Simulation summary

| Compound | System | Functional | Remark | Result |
|---|---|---|---|---|
| non-crystalline In–Ga–Zn oxide with [In]:[Ga]:[Zn] = 2:1:2 | O atom (of a hydroxyl; neighbours Ga at 1.90 Å (which has 4 O), Zn at 2.06 Å (4 O), Zn at 2.24 Å (5 O); H at 1.008 Å; 1.01 Å from the defect) at interstitial H (charge -1; as a hydroxyl; nearest metals Zn at 2.3 Å, Ga at 2.5 Å, Ga at 2.5 Å, Zn at 2.6 Å and Zn at 2.8 Å) | HSE06 on r2SCAN geometries | such values missed their lab check; a learned potential made the glass; metals trap two of the electrons, and in HSE06 such forms are almost never as stable as charge +1; the sign means little, as η is near 1 | ¹⁷O quadrupolar coupling constant C_Q 4.10 MHz; η (EFG) 0.88 |
| In-Ga-O in the amorphous phase (In:Ga at. ratio 1:2) | O atom (bonded to 1 In and 2 Ga at 1.84 to 2.19 Å), defect-free, melt-quenched sample 2 | HSE06 on r2SCAN geometries | such values missed their lab check; a learned potential made the glass | ¹⁷O quadrupolar coupling constant C_Q 5.12 MHz |